Computed values

| Formula | Space group | Case | Theory | Remark | Hole mass (harmonic mean over directions) [m_e] |
|---|---|---|---|---|---|
| face-centered cubic argon | - | pressurized to 8 GPa | rVV10 | doubtful | 1.284 |
| AuAgS₄ | P2/c | - | GGA-PBEsol | doubtful: the gap is so narrow that the bands may be inverted | 0.502 |